Simulation summary

When the (11-20) surface of Hf4AuGaN2 (space group P-6m2) (6.4 Å film) is calculated with PBEsol, the DOS near EF (about ±0.2 eV) is 0.587 states/eV per atom.
We ran HSE06 on the (100) facet of HfPtPd2 (space group I4/mmm) (d_slab = 9.9 Å) and found that its DOS near EF (about ±0.2 eV) is 0.248 states/eV per atom.
When the (100) facet of LaPtGa3 (space group I4mm) (d_slab = 4.3 Å) is calculated with r2SCAN, the DOS near EF (about ±0.2 eV) is 0.871 states/eV per atom.
We ran vdW-DF-cx on the (11-20) facet of TiNiAl2 (space group P3m1) (d_slab = 5.6 Å) and found that its DOS near EF (about ±0.2 eV) is 0.701 states/eV per atom.
When Ti3FeN (space group Cmcm) is calculated with r2SCAN, the DOS near EF (about ±0.2 eV) is 0.604 states/eV per atom.
When a (010) film of TaPt2Si3 (about 9 Å thick (on the ordered crystal's own axes), with Ti for the outermost Ta) is calculated with PBEsol, the DOS near EF (about ±0.2 eV) is 0.534 states/eV per atom.
When the (100) facet of CaPd2PAs (space group I4mm) (d_slab = 8.4 Å) is calculated with rMS-RPBEl, the DOS near EF (about ±0.2 eV) is 0.375 states/eV per atom.
We ran vdW-DF2 on the (10-10) surface of La2Cu3Al (space group P63/mmc) (14.4 Å film) and found that its DOS near EF (about ±0.2 eV) is 0.637 states/eV per atom.
We ran r2SCAN+rVV10 on the (100) facet of Nb2Au (space group P4/nmm) (d_slab = 5.0 Å) and found that its DOS near EF (about ±0.2 eV) is 0.724 states/eV per atom.
We ran r2SCAN+D3(BJ) on the (100) surface of LaAu2GaSi (space group P4/nmm) (10.8 Å film) and found that its DOS near EF (about ±0.2 eV) is 0.451 states/eV per atom.
When a 2D form of InVCGe (space group R3m) (4 monolayers) is calculated with rev-vdW-DF2, the DOS near EF (about ±0.2 eV) is 0.378 states/eV per atom.
When the (101) surface of Mg3Ge2 (space group P43212) (9.9 Å film) is calculated with r2SCAN, the DOS near EF (about ±0.2 eV) is 0.215 states/eV per atom.
When Pd6Ge2As (space group P-62m) is calculated with HSE06, the DOS near EF (about ±0.2 eV) is 0.151 states/eV per atom.
We ran r2SCAN on Ti4TaRu5 (space group P4/mmm) (remark: doubtful) and found that its DOS near EF (about ±0.2 eV) is 0.401 states/eV per atom.
When HfN (space group P63/mmc) is calculated with PBEsol, the DOS near EF (about ±0.2 eV) is 0.258 states/eV per atom.
We ran r2SCAN on a (110) film of Sc2CuS (about 10 Å thick (on the ordered crystal's own axes), with Lu for the outermost Sc) and found that its DOS near EF (about ±0.2 eV) is 0.653 states/eV per atom.
We ran r2SCAN on the (110) surface of Co3Cu2Al8 (space group Cmmm) (6.5 Å film) and found that its DOS near EF (about ±0.2 eV) is 0.536 states/eV per atom.
When GeTe (space group P3m1) is calculated with optB86b-vdW, the DOS near EF (about ±0.2 eV) is 0.142 states/eV per atom.
We ran SOGGA on Y4BiTe3 (space group I4/mmm) and found that its DOS near EF (about ±0.2 eV) is 0.525 states/eV per atom.
When InSbTe3 (space group P2/m) is calculated with r2SCAN+D3(BJ), the DOS near EF (about ±0.2 eV) is 0.322 states/eV per atom.
We ran r2SCAN-L on ZrTiAs (space group I4/mmm) and found that its DOS near EF (about ±0.2 eV) is 0.533 states/eV per atom.
We ran r2SCAN+rVV10 on the (001) surface of Zr2CrN3 (space group Immm) (9.3 Å film) and found that its DOS near EF (about ±0.2 eV) is 0.282 states/eV per atom, its spin polarisation of the electronic states near the Fermi level is 25.06 % and its maximum spin magnetic moment on a single atom is 2.574 μ_B.
When VMnCoSi (space group F-43m) is calculated with vdW-DF, the DOS near EF (about ±0.2 eV) is 0.835 states/eV per atom, the avg. Fermi velocity vF is 1.814 10⁵ m/s, the spin polarisation of the electronic states near the Fermi level is 83.61 % and the maximum spin magnetic moment on a single atom is 0.633 μ_B.
We ran r2SCAN on Mn2RuSn (space group F-43m) and found that its DOS near EF (about ±0.2 eV) is 0.647 states/eV per atom, its avg. Fermi velocity vF is 3.065 10⁵ m/s, its spin polarisation of the electronic states near the Fermi level is -30.51 % and its maximum spin magnetic moment on a single atom is 3.707 μ_B.